Formula	Space group	Functional	Remark	Result
Rb2In3	I4/mmm	r2SCAN	may be too low, without LO-TO splitting	max. phonon frequency 201 cm-1
AuBrF6	P2_1	r2SCAN+rVV10	-	max. phonon frequency 659 cm-1; highest Γ-point LO phonon wavenumber 659 cm-1; first moment of the normalized phonon density of states 270 cm-1; Debye temperature θ_D from the average phonon frequency 517 K; largest phonon DOS gap 117 cm-1; ZPE 50.1 meV atom⁻¹
GaAlO3	R32	r2SCAN	-	max. phonon frequency 812 cm-1; highest Γ-point LO phonon wavenumber 812 cm-1; first moment of the normalized phonon density of states 442 cm-1; Debye temperature θ_D from the average phonon frequency 848 K; largest phonon DOS gap 0 cm-1; ZPE 82.2 meV atom⁻¹
ordered CdTe0.2S0.8	I-4m2	r2SCAN+rVV10	-	max. phonon frequency 294 cm-1; highest Γ-point LO phonon wavenumber 287 cm-1
RuSeS	P2_13	r2SCAN	-	max. phonon frequency 382 cm-1; highest Γ-point LO phonon wavenumber 382 cm-1; first moment of the normalized phonon density of states 253 cm-1; Debye temperature θ_D from the average phonon frequency 485 K; largest phonon DOS gap 44 cm-1; ZPE 47.0 meV atom⁻¹
SrCaIn4O8	R3m	r2SCAN	-	max. phonon frequency 633 cm-1; highest Γ-point LO phonon wavenumber 633 cm-1; first moment of the normalized phonon density of states 304 cm-1; Debye temperature θ_D from the average phonon frequency 583 K; largest phonon DOS gap 24 cm-1; ZPE 56.6 meV atom⁻¹
SrAg2Se2	P-3m1	r2SCAN+rVV10	-	max. phonon frequency 197 cm-1; highest Γ-point LO phonon wavenumber 191 cm-1; first moment of the normalized phonon density of states 103 cm-1; Debye temperature θ_D from the average phonon frequency 198 K; largest phonon DOS gap 0 cm-1; ZPE 19.2 meV atom⁻¹
NaFeGe2O6	C2/c	r2SCAN+U	-	max. phonon frequency 933 cm-1; highest Γ-point LO phonon wavenumber 933 cm-1; first moment of the normalized phonon density of states 382 cm-1; Debye temperature θ_D from the average phonon frequency 734 K; largest phonon DOS gap 147 cm-1; ZPE 71.1 meV atom⁻¹
CaHg2	P6/mmm	r2SCAN	-	max. phonon frequency 203 cm-1; first moment of the normalized phonon density of states 88 cm-1; Debye temperature θ_D from the average phonon frequency 169 K; largest phonon DOS gap 0 cm-1; ZPE 16.4 meV atom⁻¹; isochoric specific heat capacity (298 K) 0.166 J g⁻¹ K⁻¹
ordered GeTe0.5Se0.5	Pmc2_1	r2SCAN+rVV10	-	max. phonon frequency 205 cm-1; first moment of the normalized phonon density of states 110 cm-1; Debye temperature θ_D from the average phonon frequency 211 K; largest phonon DOS gap 0 cm-1; ZPE 20.5 meV atom⁻¹; isochoric specific heat capacity (298 K) 0.276 J g⁻¹ K⁻¹
Mg2GaSbO6	R3	r2SCAN	-	max. phonon frequency 753 cm-1; highest Γ-point LO phonon wavenumber 753 cm-1; first moment of the normalized phonon density of states 399 cm-1; Debye temperature θ_D from the average phonon frequency 766 K; largest phonon DOS gap 42 cm-1; ZPE 74.2 meV atom⁻¹
Fe2HfGe	Fm-3m	r2SCAN	may be too low, without LO-TO splitting	max. phonon frequency 317 cm-1
Mg14ZnCoO16	P4/mmm	r2SCAN+U	-	max. phonon frequency 687 cm-1; highest Γ-point LO phonon wavenumber 684 cm-1; first moment of the normalized phonon density of states 386 cm-1; Debye temperature θ_D from the average phonon frequency 740 K; largest phonon DOS gap 0 cm-1; ZPE 71.8 meV atom⁻¹
RuAl2	I4/mmm	r2SCAN	may be too low, without LO-TO splitting	max. phonon frequency 467 cm-1
GeTeSe	Immm	r2SCAN+rVV10	-	max. phonon frequency 287 cm-1; first moment of the normalized phonon density of states 133 cm-1; Debye temperature θ_D from the average phonon frequency 255 K; largest phonon DOS gap 37 cm-1; ZPE 24.7 meV atom⁻¹; isochoric specific heat capacity (298 K) 0.256 J g⁻¹ K⁻¹
SrHI (strontium hydride iodide)	P4/nmm	r2SCAN+rVV10	-	max. phonon frequency 1001 cm-1; highest Γ-point LO phonon wavenumber 1001 cm-1; first moment of the normalized phonon density of states 341 cm-1; Debye temperature θ_D from the average phonon frequency 655 K; largest phonon DOS gap 594 cm-1; ZPE 63.5 meV atom⁻¹
Mg2ScWO6	P1	r2SCAN+U	-	max. phonon frequency 820 cm-1; highest Γ-point LO phonon wavenumber 816 cm-1; first moment of the normalized phonon density of states 379 cm-1; Debye temperature θ_D from the average phonon frequency 727 K; largest phonon DOS gap 62 cm-1; ZPE 70.5 meV atom⁻¹
LuAG (LuAG)	-	r2SCAN	-	max. phonon frequency 886 cm-1; first moment of the normalized phonon density of states 431 cm-1; Debye temperature θ_D from the average phonon frequency 827 K; largest phonon DOS gap 41 cm-1; ZPE 80.2 meV atom⁻¹; isochoric specific heat capacity (298 K) 0.407 J g⁻¹ K⁻¹
1111-type CaFeAsF	-	r2SCAN	-	max. phonon frequency 426 cm-1; highest Γ-point LO phonon wavenumber 421 cm-1; first moment of the normalized phonon density of states 203 cm-1; Debye temperature θ_D from the average phonon frequency 389 K; largest phonon DOS gap 0 cm-1; ZPE 37.7 meV atom⁻¹
Hg2CdTe3	Cc	r2SCAN+rVV10	may be too low, without LO-TO splitting	max. phonon frequency 153 cm-1
Ta2Pt3S8	Pbam	r2SCAN	-	max. phonon frequency 408 cm-1; first moment of the normalized phonon density of states 238 cm-1; Debye temperature θ_D from the average phonon frequency 457 K; largest phonon DOS gap 60 cm-1; ZPE 44.3 meV atom⁻¹; isochoric specific heat capacity (298 K) 0.237 J g⁻¹ K⁻¹
MgMnIn4Se8	R3m	r2SCAN+rVV10	may be too low, without LO-TO splitting	max. phonon frequency 298 cm-1
CaRuO3 (calcium ruthenium trioxide)	P6_322	r2SCAN	has imaginary modes; may be too low, without LO-TO splitting	max. phonon frequency 682 cm-1
AuRhO2	P6_3/mmc	r2SCAN	-	max. phonon frequency 668 cm-1; highest Γ-point LO phonon wavenumber 668 cm-1; first moment of the normalized phonon density of states 354 cm-1; Debye temperature θ_D from the average phonon frequency 678 K; largest phonon DOS gap 79 cm-1; ZPE 65.8 meV atom⁻¹